compound; symmetry; system; functional; result
chalcopyrite AgGaSe2; -; Cu_Ga, 1/8 substitution; PBEsol; calculated energy of the lowest unoccupied state relative to the highest occupied state 0.000 eV
ScIn2AlN4; P3m1; neutral Al vacancy, 32-atom cell; r2SCANh; "calculated energy of the lowest unoccupied state relative to the highest occupied state 0.799 eV; total spin magnetic moment of the cell 2.99 μB; highest spin moment of any atom 0.554 μB"